DFT-r2SCAN predicts that Ba1 Ge4 Ir4 Th1 (P4/mmm) has a mean atomic volume of 19.6 Å³ per atom.
DFT-HSE06 predicts that Ba1 Pt2 S3 (P4_12_12) has a calculated E_g (direct) of 2.28 eV.